Computed values

tetragonal ZnSc$_2$GdN (P4/mmm, No. 123), at a pressure of 10 GPa
functional: PBEsol+SOC
calculated band gap: 0.0 eV

Ca2ZrTiO6 (P4/mmm)
functional: DD-r2SCANH
calculated band gap: 3.7 eV

rhombohedral V$_6$C$_3$N (R3, No. 146)
functional: HSE
calculated band gap: 0.0 eV

Pd7Al3 (C2/m), -0.8% biaxial strain in the (010) plane
functional: HSE
calculated band gap: 0.0 eV

tetragonal Ni$_4$Nb (I4/m, No. 87)
functional: LDA+SOC
calculated band gap: 0.0 eV

tetragonal MnCs$_2$F$_4$ (I4/mmm, No. 139)
functional: r2SCAN+rVV10
remark: not the ground state
calculated band gap: 2.8 eV

triclinic SrAs$_2$Se$_3$S (P1, No. 1), 36% unlike-species pairs, P1 ordering
functional: DFT-LDA
calculated band gap: 0.9 eV

orthorhombic Al$_2$SnGeP$_4$ (Fmm2, No. 42)
functional: DFT-LDA
calculated band gap: 0.0 eV

tetragonal IrFeYSi$_2$ (I$\bar{4}$m2, No. 119)
functional: optB88-vdW
calculated band gap: 0.0 eV

hexagonal MgHCl (P6$_3$/mmc, No. 194), +2.25% (11$\bar{2}$0) biaxial strain, out-of-plane dimension fixed
functional: r²SCAN
calculated band gap: 3.6 eV

tetragonal Pd$_5$Co$_3$ (P4/mmm, No. 123), +3% (001) biaxial strain, out-of-plane dimension fixed
functional: HSE
calculated band gap: 0.0 eV

orthorhombic W$_3$Al$_2$O$_{12}$
functional: DD-r2SCANH
calculated band gap: 7.9 eV